Computed values

HSE06 run on vacant O site in amorphous InGaZnO4 (3 K/ps quench), Δμ = 0 relative to ½O2, EF = CBM, sample 7 with 168 atoms (remark: a learned potential made the glass; not checked against measurements) finished: E_form,min + E_mig (long-range), charge +2 = 4.02 eV